[ωB97M-V//ωB97X-D3(BJ)] gas-phase dissociative ionization e⁻ + Hf(NH2)2(NMe2)2 → Hf(NH2)(NMe2)2 + NH2⁺ + 2 e⁻ (remark: not checked against measurements): thermochemical threshold at 0 K = 15.75 eV
[CCSD(T)//ωB97X-D3(BJ)] the gas-phase dissociative electron attachment e⁻ + CCl2I → CClI + Cl⁻ (remark: not checked against measurements): thermochemical threshold at 0 K = -0.63 eV
[B2GP-PLYP-D3(BJ)//ωB97X-D3(BJ)] gas-phase dissociative ionization e⁻ + Hf(NMe2)3 → Hf(NMe2)2 + NMe2⁺ + 2 e⁻ (remark: not checked against measurements; a ground state's spin is unsure; the ion is taken intact, though it has a lower isomer): thermochemical threshold at 0 K = 12.60 eV
[PBE0-D3(BJ)//ωB97X-D3(BJ)] gas-phase ion-pair formation e⁻ + MgH(NMe2) → Mg(NMe2)⁺ + H⁻ + e⁻ (remark: not checked against measurements; a ground state's spin is unsure): thermochemical threshold at 0 K = 8.96 eV
[CCSD(T)//ωB97X-D3(BJ)] the gas-phase dissociative electron attachment e⁻ + CrOCl2 → CrCl2 + O⁻ (remark: not checked against measurements; some of this molecule's thresholds have a large triples correction): thermochemical threshold at 0 K = 3.62 eV
[B2GP-PLYP-D3(BJ)//ωB97X-D3(BJ)] gas-phase dissociative electron attachment e⁻ + SiH3(OMe) → SiH2(OMe) + H⁻ (remark: not checked against measurements): thermochemical threshold at 0 K = 3.33 eV
[B2GP-PLYP-D3(BJ)//ωB97X-D3(BJ)] the gas-phase dissociative ionization e⁻ + MoSCl → MoCl⁺ + S + 2 e⁻ (remark: not checked against measurements): thermochemical threshold at 0 K = 12.53 eV
[ωB97M-V//ωB97X-D3(BJ)] the gas-phase dissociative electron attachment e⁻ + WF5(SMe) → WF4(SMe)⁻ + F (remark: not checked against measurements; a ground state's spin is unsure): thermochemical threshold at 0 K = 2.12 eV
[PBE0-D3(BJ)//ωB97X-D3(BJ)] dissociative electron ionisation of an isolated C₂F₅Br molecule into CF₃CFBr⁺, atomic fluorine and 2 outgoing electrons, parent molecule: bromopentafluoroethane: thermochemical threshold at 0 K = 13.63 eV
[ωB97M-V//ωB97X-D3(BJ)] the gas-phase dissociative ionization e⁻ + GaH(NMe3) → Ga(NMe3) + H⁺ + 2 e⁻ (remark: not checked against measurements): thermochemical threshold at 0 K = 16.38 eV
[PBE0-D3(BJ)//ωB97X-D3(BJ)] ionizing electron–Rh(NH₂)₃ collision in the gas phase that yields the Rh(NH₂)₂ cation, a neutral NH₂ fragment and 2 free electrons (remark: not checked against measurements; a ground state's spin is unsure): thermochemical threshold at 0 K = 10.48 eV
[ωB97M-V//ωB97X-D3(BJ)] gas-phase dissociative electron attachment e⁻ + ZnMe(CF3) → Zn(CF3) + CH3⁻ (remark: not checked against measurements): thermochemical threshold at 0 K = 3.14 eV
[CCSD(T)//ωB97X-D3(BJ)] gas-phase dissociative electron attachment e⁻ + n-C6H14 → CH3CHCH2CH2CH2CH3 + H⁻, parent molecule: hexane (remark: not checked against measurements): thermochemical threshold at 0 K = 3.46 eV
[ωB97M-V//ωB97X-D3(BJ)] the gas-phase dissociative ionization e⁻ + FeCp(CO)2 → Fe(CO)2 + Cp⁺ + 2 e⁻ (remark: not checked against measurements): thermochemical threshold at 0 K = 12.15 eV
[ωB97M-V//ωB97X-D3(BJ)] gas-phase dissociative ionization e⁻ + MoO(NMe2)2 → Mo(NMe2)2 + O⁺ + 2 e⁻ (remark: not checked against measurements): thermochemical threshold at 0 K = 20.51 eV
[B2GP-PLYP-D3(BJ)//ωB97X-D3(BJ)] the gas-phase dissociative electron attachment e⁻ + AlCl2(NiPr2) → AlCl2 + NiPr2⁻ (remark: not checked against measurements): thermochemical threshold at 0 K = 3.23 eV
[PBE0-D3(BJ)//ωB97X-D3(BJ)] the gas-phase dissociative ionization e⁻ + TiCpBr → TiCp + Br⁺ + 2 e⁻ (remark: not checked against measurements; a ground state's spin is unsure): thermochemical threshold at 0 K = 16.59 eV
[r2SCAN-D4//ωB97X-D3(BJ)] gas-phase dissociative ionization e⁻ + AlCl3(PMe3) → AlCl2(PMe3) + Cl⁺ + 2 e⁻ (remark: not checked against measurements): thermochemical threshold at 0 K = 18.22 eV
[PBE0-D3(BJ)//ωB97X-D3(BJ)] the gas-phase dissociative ionization e⁻ + BF2Br → BF2 + Br⁺ + 2 e⁻ (remark: not checked against measurements): thermochemical threshold at 0 K = 16.10 eV
[B2GP-PLYP-D3(BJ)//ωB97X-D3(BJ)] gas-phase dissociative ionization e⁻ + SiEtCl2 → SiCl2 + C2H5⁺ + 2 e⁻ (remark: not checked against measurements): thermochemical threshold at 0 K = 10.00 eV
[r2SCAN-D4//ωB97X-D3(BJ)] the gas-phase dissociative electron attachment e⁻ + EtNH2 → NHEt + H⁻, parent molecule: ethylamine (remark: not checked against measurements): thermochemical threshold at 0 K = 3.29 eV
[ωB97M-V//ωB97X-D3(BJ)] gas-phase ion-pair formation e⁻ + SiMe(OSiH3) → SiMe⁺ + SiH3O⁻ + e⁻ (remark: not checked against measurements): thermochemical threshold at 0 K = 9.05 eV
[ωB97M-V//ωB97X-D3(BJ)] the gas-phase dissociative electron attachment e⁻ + RuHCl → RuH⁻ + Cl (remark: not checked against measurements; a ground state's spin is unsure; spin-contaminated): thermochemical threshold at 0 K = 2.79 eV
[CCSD(T)//ωB97X-D3(BJ)] the gas-phase dissociative ionization e⁻ + TiH2Cl2 → TiHCl2⁺ + H + 2 e⁻ (remark: not checked against measurements; some of this molecule's thresholds have a large triples correction; a ground state's spin is unsure): thermochemical threshold at 0 K = 10.89 eV
[CCSD(T)//ωB97X-D3(BJ)] the gas-phase dissociative ionization e⁻ + Te(SiH3) → Te⁺ + SiH3 + 2 e⁻ (remark: not checked against measurements): thermochemical threshold at 0 K = 11.43 eV
[PBE0-D3(BJ)//ωB97X-D3(BJ)] gas-phase dissociative ionization e⁻ + TaCl4(NHtBu) → TaCl3(NHtBu) + Cl⁺ + 2 e⁻ (remark: not checked against measurements): thermochemical threshold at 0 K = 16.70 eV
[CCSD(T)//ωB97X-D3(BJ)] gas-phase negative ion formation via e⁻ + GaBr₃ → GaBr₂⁻ + Br (remark: not checked against measurements): thermochemical threshold at 0 K = 0.35 eV
[r2SCAN-D4//ωB97X-D3(BJ)] the gas-phase dissociative ionization e⁻ + VCl3(OEt) → VCl2(OEt)⁺ + Cl + 2 e⁻ (remark: not checked against measurements): thermochemical threshold at 0 K = 11.51 eV
[B2GP-PLYP-D3(BJ)//ωB97X-D3(BJ)] H⁻ production by DEA to gas-phase SiHF₂Cl with SiF₂Cl as the neutral fragment (remark: not checked against measurements): thermochemical threshold at 0 K = 3.54 eV
[PBE0-D3(BJ)//ωB97X-D3(BJ)] the gas-phase dissociative ionization e⁻ + C4F10 → n-C3F7 + CF3⁺ + 2 e⁻, parent molecule: decafluorobutane: thermochemical threshold at 0 K = 12.66 eV
[CCSD(T)//ωB97X-D3(BJ)] gas-phase ion-pair dissociation e⁻ + AlBrI₂ → AlI₂⁺ + Br⁻ + e⁻ (remark: not checked against measurements): thermochemical threshold at 0 K = 8.01 eV
[r2SCAN-D4//ωB97X-D3(BJ)] the gas-phase dissociative electron attachment e⁻ + RuCpEt(CO)2 → RuCp(CO)2⁻ + C2H5 (remark: not checked against measurements): thermochemical threshold at 0 K = 0.19 eV